Calculated properties

* adsorbate-free InAs(001)-β2(2×4), reaction Ga(CH3)3(g) → Ga(CH3)2* + CH3* (dissociative adsorption) at the two atoms of one dimer (bare As and bare As), topmost dimer, cell area 2.96 nm²: r2SCAN+rVV10 transition-state interatomic distance of the Ga–As bond made in the reaction 4.31 Å, transition-state interatomic distance of the C–As bond made in the reaction 2.27 Å, TS bond length of the Ga–C bond that is cleaved 2.45 Å, lower bound on the imaginary mode frequency at the first-order saddle point 141 cm^-1